compound, system, theory, remark, result
"MgZnO2(Pmc21):Mo_Zn 6.25%, 1.3×10²¹ cm⁻³", "ordered alloy, periodic array of neutral dopants, at the undoped r2SCAN lattice, site symmetry 1, no spin-orbit coupling", HSE06 on r2SCAN geometries, "not checked against measurements; another form is close in energy, and other methods may prefer it", total magnetic moment per dopant 4 Bohr magnetons; magnetisation projected onto the Mo atom 2.84 Bohr magnetons; moment carried by the atoms neighbouring molybdenum 0.26 Bohr magnetons
molybdenum-doped Zn2SnO4 (P4122) with Mo substituting on 3.12% of Zn sites (7.7×10²⁰ cm⁻³), "neutral dopants periodically arranged on sites with 6-fold oxygen coordination, undoped lattice constants from r2SCAN, SOC omitted", LAK on r2SCAN geometries, not checked against measurements, total magnetic moment per dopant 3.02 Bohr magnetons; magnetisation projected onto the Mo atom 2.53 Bohr magnetons; moment carried by the atoms neighbouring molybdenum 0.14 Bohr magnetons
InGaZnO4 (R3m) doped with tungsten to 7.7×10²⁰ atoms/cm³ (6.25% of the gallium sites), "Ga and Zn in separate layers, periodic neutral dopants, undoped r2SCAN lattice, site symmetry 3m, no SOC", TASK on r2SCAN geometries, "not checked against measurements; another form is close in energy, and other methods may prefer it", total magnetic moment per dopant 2.05 Bohr magnetons; magnetisation projected onto the W atom 1.63 Bohr magnetons; moment carried by the atoms neighbouring tungsten 0.06 Bohr magnetons
AlAs (F-43m) with Ge replacing 1.56% of the Al atoms (3.4×10²⁰ cm⁻³), "periodic neutral impurities, r2SCAN lattice of the undoped host, spin-orbit coupling neglected", r2SCAN, not checked against measurements, total magnetic moment per dopant 0.63 Bohr magnetons; magnetisation projected onto the Ge atom 0.10 Bohr magnetons; moment carried by the atoms neighbouring germanium 0.16 Bohr magnetons
α-Ga2O3 (R-3c) with Ti on 1.56% of the Ga sites (6.5×10²⁰ cm⁻³), "periodic array of neutral dopants, at the undoped r2SCAN lattice, site symmetry 1, no spin-orbit coupling", LAK on r2SCAN geometries, "not checked against measurements; another form is close in energy, and other methods may prefer it", total magnetic moment per dopant 1 Bohr magnetons; magnetisation projected onto the Ti atom 0.88 Bohr magnetons; moment carried by the atoms neighbouring titanium -0.01 Bohr magnetons
AlN (P63mc) with Pb on 2.78% of the Al sites (1.3×10²¹ cm⁻³), "periodic array of neutral dopants, at the undoped r2SCAN lattice, no spin-orbit coupling", LAK on r2SCAN geometries, not checked against measurements, total magnetic moment per dopant 1 Bohr magnetons; magnetisation projected onto the Pb atom 0.25 Bohr magnetons; moment carried by the atoms neighbouring lead 0.60 Bohr magnetons
Mo-doped cubic SrTiO3 (Pm-3m) with 3.7% of the Ti sites substituted (6.2×10²⁰ cm⁻³), "periodic array of neutral dopants, at the undoped r2SCAN lattice, site symmetry 4/mmm, no spin-orbit coupling", LAK on r2SCAN geometries, "not checked against measurements; another form is close in energy, and other methods may prefer it", total magnetic moment per dopant 2 Bohr magnetons; magnetisation projected onto the Mo atom 1.33 Bohr magnetons; moment carried by the atoms neighbouring molybdenum 0.05 Bohr magnetons
"Ce-substituted α-Ga2O3 (R-3c) ([Ce] = 1.3×10²¹ cm⁻³, 3.12% of Ga sites)", "periodic neutral impurities, r2SCAN lattice of the undoped host, spin-orbit coupling neglected", TASK on r2SCAN geometries, "not checked against measurements; dopant states pin the Fermi level, so the carrier count is an estimate", total magnetic moment per dopant 0.93 Bohr magnetons; magnetisation projected onto the Ce atom 0.87 Bohr magnetons; moment carried by the atoms neighbouring cerium -0.04 Bohr magnetons
rutile GeO2 (P42/mnm) with W/(W+Ge) = 6.25% (2.2×10²¹ cm⁻³), "periodic array of neutral dopants, undoped r2SCAN lattice, site symmetry mmm, no SOC", TASK on r2SCAN geometries, "not checked against measurements; another form is close in energy, and other methods may prefer it", total magnetic moment per dopant 2 Bohr magnetons; magnetisation projected onto the W atom 1.65 Bohr magnetons; moment carried by the atoms neighbouring tungsten -0.08 Bohr magnetons
P-doped 2H-MoTe2 (P63/mmc) with 1.56% of Te sites substituted (4.1×10²⁰ cm⁻³), "layered crystal in bulk form, neutral dopant superlattice, r2SCAN+rVV10 cell parameters of the undoped host, SOC excluded", r2SCAN on r2SCAN+rVV10 geometries, not checked against measurements; its carriers are neither clearly free nor bound, total magnetic moment per dopant 0.98 Bohr magnetons; magnetisation projected onto the P atom 0.16 Bohr magnetons; moment carried by the atoms neighbouring phosphorus 0.18 Bohr magnetons